| Crystal | Symmetry | System | Method | Remark | Result |
|---|---|---|---|---|---|
| BaPbZr₂O₆ | Fm3̄m | - | DFT (r2SCAN) | doubtful | direction-averaged hole mass mh (harmonic mean) 1.586 m_0 |
| VTe₂H | R3m | atomically thin sheet, 1 layer thick | TASK | - | direction-averaged hole mass mh (harmonic mean) 0.348 m_0 |
| Be4Si3CN8 | C2 | - | SG4 | - | direction-averaged hole mass mh (harmonic mean) 0.708 m_0; E_mix (ref. BeCN₂ and BeSiN₂, both I4̄2d) 64.89 meV atom⁻¹ |
| Sn3S4Se2 | C2/m | - | r2SCAN+D3(BJ) | doubtful | direction-averaged hole mass mh (harmonic mean) 0.505 m_0 |
| K₄AsP₃H₄ | P1 | - | DFT (r2SCAN) | doubtful | direction-averaged hole mass mh (harmonic mean) 1.847 m_0 |
| SrPb5Te6 | P-31m | - | hybrid DFT (HSE06) | - | direction-averaged hole mass mh (harmonic mean) 0.233 m_0; E_mix (ref. SrTe and PbTe, both P63/mmc) 2.710 meV atom⁻¹ |
| NaLi₄NBr₂ | R3̄m | - | MGGAC | - | direction-averaged hole mass mh (harmonic mean) 1.238 m_0 |
| NaSr₃Sb₂H | Immm | - | DFT-PBEsol | doubtful | direction-averaged hole mass mh (harmonic mean) 0.243 m_0 |
| Sn₂O₃ | R3̄ | atomically thin sheet, 2-layer slab | SOGGA | - | direction-averaged hole mass mh (harmonic mean) 2.923 m_0 |
| NaLiC₂N₂ | Pmc2₁ | - | v2-sregTM | doubtful | direction-averaged hole mass mh (harmonic mean) 7.511 m_0 |
| CsZnInCl₆ | P312 | - | BEEF-vdW | doubtful | direction-averaged hole mass mh (harmonic mean) 3.416 m_0 |
| RbK₂Tl₃I₆ | C2/m | - | DFT (r2SCAN) | - | direction-averaged hole mass mh (harmonic mean) 1.179 m_0; Voigt–Reuss–Hill shear modulus 6.15 GPa; Young's modulus (Voigt–Reuss–Hill average) 16.08 GPa; E_mix (ref. RbTlI₂ and KTlI₂, both R3̄m) 0.978 meV atom⁻¹; Poisson's ratio νH in the Hill approximation 0.306; longitudinal sound speed in the polycrystalline material 2.168 km/s |
| Hf₃ZrSe₈ | P1 | - | LAK | - | direction-averaged hole mass mh (harmonic mean) 0.320 m_0 |
| Cd4As3P5 | P1 | - | DFT-PBEsol | - | direction-averaged hole mass mh (harmonic mean) 0.590 m_0; E_mix (ref. CdP₂ and CdAs₂, both Pna21) 20.65 meV atom⁻¹ |
| WSSe | Pm | atomically thin sheet, 1 layer thick | GLLB-SC | - | direction-averaged hole mass mh (harmonic mean) 0.412 m_0 |
| Cs2Ca2H2Cl3F | Fmmm | - | DFT-PBEsol | - | direction-averaged hole mass mh (harmonic mean) 1.007 m_0; Voigt–Reuss–Hill shear modulus 17.93 GPa; Young's modulus (Voigt–Reuss–Hill average) 44.77 GPa; highest Gamma-point phonon wavenumber of the calculated cell 1086 cm-1; Poisson's ratio νH in the Hill approximation 0.248; longitudinal sound speed in the polycrystalline material 4.096 km/s |